We ran HSE06 on r2SCAN geometries on a Zn atom (bonded to 4 O at 1.92 to 2.07 Å) in amorphous InGaZnO4 with a low mass density of 5.53 g cm⁻³ (defect-free, quenched sample 7) (remark: such values missed their lab check; a learned potential made the glass) and found that its quadrupole coupling C_Q of ⁶⁷Zn is 21.1 MHz.